Computed values

Al$_{6}$Ni$_{2}$NbTi$_{3}$ (P2/m, monoclinic) was studied in PET-OMat-S (machine-learned potential), where its minimum optical phonon frequency ω$_{min}$ at the Γ point (imaginary modes negative) equals 80.26 cm^-1.
NbHfCaSrO$_{6}$ (I$\bar{4}$, tetragonal) was studied in MACE-MPA-0 (machine-learned potential), where its minimum optical phonon frequency ω$_{min}$ at the Γ point (imaginary modes negative) equals -113.7 cm^-1.
Within PET-OMat-S (machine-learned potential), FeCo2PdB4 (Pm) is found to have a minimum optical phonon frequency ω$_{min}$ at the Γ point (imaginary modes negative) of 145.5 cm^-1.
Within GGA-PBEsol, rutile SnO2 (P42/mnm) (at 4 GPa) is found to have a minimum optical phonon frequency ω$_{min}$ at the Γ point (imaginary modes negative) of 84.01 cm^-1.
Within MACE-MPA-0 (machine-learned potential), WZrN$_{2}$ (P$\bar{3}$m1, trigonal) is found to have a minimum optical phonon frequency ω$_{min}$ at the Γ point (imaginary modes negative) of 104.8 cm^-1.
Zr$_{2}$LaNaO$_{6}$ (Cm, monoclinic) was studied in MACE-MPA-0+D3(BJ) (machine-learned potential), where its minimum optical phonon frequency ω$_{min}$ at the Γ point (imaginary modes negative) equals -42.25 cm^-1.
GaY$_{2}$N$_{3}$ (Cm, monoclinic) was studied in PET-OMAD-S (machine-learned potential), where its minimum optical phonon frequency ω$_{min}$ at the Γ point (imaginary modes negative) equals 75.47 cm^-1.
HfNbO4 (#4) was studied in MACE-MPA-0 (machine-learned potential), where its minimum optical phonon frequency ω$_{min}$ at the Γ point (imaginary modes negative) equals 103.1 cm^-1.
Ge2SnSiO8 (Immm) was studied in MACE-MPA-0 (machine-learned potential), where its minimum optical phonon frequency ω$_{min}$ at the Γ point (imaginary modes negative) equals 102.6 cm^-1.
LaAgO2 (R-3m) (at 10 GPa) was studied in r²SCAN, where its minimum optical phonon frequency ω$_{min}$ at the Γ point (imaginary modes negative) equals 80.55 cm^-1, its average electronic part of the relative permittivity equals 4.693, its mean long-wavelength refractive index equals 2.166 and its n$_{e}$ − n$_{o}$ equals -0.096.
InGaN2 (R-3m) was studied in PBE+D4, where its minimum optical phonon frequency ω$_{min}$ at the Γ point (imaginary modes negative) equals 127.8 cm^-1.
PbSi$_{4}$C$_{5}$ (I$\bar{4}$, tetragonal) was studied in PET-MAD-S 1.6 (machine-learned potential), where its minimum optical phonon frequency ω$_{min}$ at the Γ point (imaginary modes negative) equals 184.6 cm^-1.